Simulation summary

1. α-cristobalite SiO2(101) with 4.9 single silanols per nm², reaction O-H* + O-Ta(NMe2)4* → (O)2Ta(NMe2)3* + HNMe2 (later ligand exchange; following O-H* + Ta(NMe2)5 → O-Ta(NMe2)4* + HNMe2; the grafted Ta is bonded to one O of the surface), 1.63 nm² cell: HSE06-D3(BJ)//r2SCAN+rVV10 theoretical thin-slab band gap including surface states before the reaction 4.72 eV, pre-reaction HOMO level of the slab relative to E_vac -5.68 eV, position of the initial slab's lowest empty electronic state relative to E_vac -0.96 eV, theoretical post-reaction bandgap of the thin slab with surface states included and any volatile product desorbed 4.19 eV, highest occupied level of the slab relative to the vacuum level after the reaction and removal of any gaseous product -5.70 eV, slab ε_LUMO referenced to the vacuum level (after the step, any evolved gas removed) -1.51 eV
2. Si(100)-(2×1), with one Cl on each dimer atom, etch step (*Si)2(*SiCl)SiCl → the surface without it + SiCl2(g) (SiCl2 leaving, with its neighbour's Cl; doped with As; As in place of a subsurface Si, two bonds from the site), 1.18 nm² cell: r2SCAN+rVV10 (remark: a state is metallic, and so sensitive to the k-mesh; its k-points omit Γ, so the gap may be too wide) theoretical band gap of the thin slab before the reaction step, including surface states 0.00 eV
3. NH₂/NH-terminated β-Si₃N₄(0001) (6.0 NH₂/nm², 6.0 NH/nm²), etch step (*N)2(*NH)SiCl + H2O(g) → (*N)2(*NH)Si(OH) + HCl(g) (H2O replacing Cl), 1.50 nm² supercell: HSE06-D3(BJ)//r2SCAN+rVV10 (remark: the saddle may be that of another motion) theoretical HOMO–LUMO gap of the thin slab at the transition state, including surface states 3.71 eV
4. Ge(100)-(2×1):Br with one Br per dimer atom, etch step (*Ge)GeBr3 + HBr(g) → *GeH + GeBr4(g) (HBr breaking the last Ge-Ge back bond; once the site has reacted with 2 HBr), 1.28 nm² supercell: HSE06-D3(BJ)//r2SCAN+rVV10 (remark: includes the strain of a crowded layer; its k-points omit Γ, so the gap may be too wide; may include the relief of strain in an etched pit) theoretical Eg (thin slab with surface states, after the step, any gaseous product desorbed) 1.78 eV, highest occupied energy level of the slab relative to vacuum after the reaction step and removal of any gaseous product -6.31 eV, position of the slab's lowest empty electronic level after the step and loss of any gaseous product (vacuum level set to zero) -4.53 eV
5. clean (110) face of SnO₂ in the tetragonal rutile structure, etch step *Sn + *OH + HCl(g) → *Sn-Cl + H2O(g) (HCl turning OH into H2O; once the site has reacted with 1 HCl), 1.29 nm² supercell: HSE06-D3(BJ)//r2SCAN+rVV10 (remark: sensitive to the slab's thickness) theoretical band gap of the thin slab before the reaction step, including surface states 2.41 eV, E_HOMO (slab, before reaction, vs. vacuum) -8.64 eV, lowest unoccupied orbital energy of the initial slab on the absolute vacuum scale -6.23 eV, theoretical Eg (thin slab with surface states, after the step, any gaseous product desorbed) 2.32 eV, highest occupied energy level of the slab relative to vacuum after the reaction step and removal of any gaseous product -9.00 eV, position of the slab's lowest empty electronic level after the step and loss of any gaseous product (vacuum level set to zero) -6.68 eV
6. a-Si₂N₂O with coverages of 1.7 nm⁻² for NH₂, 3.4 nm⁻² for OH and 3.4 nm⁻² for NH, etch step (*NH)2(*O)Si(OH) + HCl(g) → (*NH)2SiCl(OH) + *OH (HCl breaking the Si-O back bond), Si center, neighbors before reaction O (1.62 Å), O (1.66 Å), N (1.70 Å) and N (1.73 Å), scission of the 1.66 Å bond, 1.18 nm² cell: HSE06-D3(BJ)//r2SCAN+rVV10 (remark: its edge-sharing tetrahedra may be unusually reactive; one patch of a glass that a learned potential made; one site of one small amorphous model; the surface is metastable, as it has a lower form) theoretical post-reaction thin-slab bandgap (products adsorbed, surface states included) 5.21 eV
7. pristine AlN(101̄0), etch step CF3I(g) → CF2 (on 1 Al) + F (on 1 Al) + I (on 1 Al), where the CF2 is held only through its F, with no bond from its C to the surface (CF3I breaking its C-I bond), 0.93 nm² supercell: HSE06-D3(BJ)//r2SCAN+rVV10 (remark: a far lower form of the product probably exists) theoretical post-reaction thin-slab bandgap (products adsorbed, surface states included) 1.86 eV
8. pristine InP(110), reaction Si2H6(g) → SiH3* + SiH3* (dissociative adsorption; SiH3 goes to the In atom and SiH3 to the P atom) at two top atoms that face each other across a trough (bare In and bare P), 1.47 nm² surface cell: HSE06-D3(BJ)//r2SCAN+rVV10 (remark: its k-points omit Γ, so the gap may be too wide) theoretical thin-slab band gap including surface states before the reaction 2.37 eV, pre-reaction HOMO level of the slab relative to E_vac -5.83 eV, position of the initial slab's lowest empty electronic state relative to E_vac -3.46 eV, theoretical HOMO–LUMO gap of the thin slab at the TS (including surface states) 2.32 eV, theoretical electronic gap of the thin slab model with its surface states after reaction and before any product desorbs 2.27 eV
9. Si0.5Ge0.5(100)-(2×1), with one H on each dimer atom, etch step (*Si)GeF3 + HF(g) → *SiH + GeF4(g) (HF breaking the last Ge-Si back bond; once the site has reacted with 2 HF), at the Ge that starts bonded to F at 1.73, F at 1.75, F at 1.75 and Si at 2.39 Å, whose 2.39 Å bond breaks, 1.22 nm² cell: HSE06-D3(BJ)//r2SCAN+rVV10 (remark: its k-points omit Γ, so the gap may be too wide; may include the relief of strain in an etched pit; one random arrangement of the alloy) theoretical Eg (thin slab with surface states, after the step, any gaseous product desorbed) 2.23 eV, highest occupied energy level of the slab relative to vacuum after the reaction step and removal of any gaseous product -5.31 eV, position of the slab's lowest empty electronic level after the step and loss of any gaseous product (vacuum level set to zero) -3.07 eV